Computed values

1L-In2Se3-down/1L-phosphorene was studied in r²SCAN+rVV10 with HSE06 band edges, where its conduction band step from phosphorene to In<sub>2</sub>Se<sub>3</sub>-down equals -0.162 eV.